Q: What does r2SCAN+rVV10 give for Ga3 O7 P1 (space group R3m)?
A: The separation between the STH level and the top of the valence band is 2.29 eV and the self-trapping energy of the hole polaron is 0.875 eV.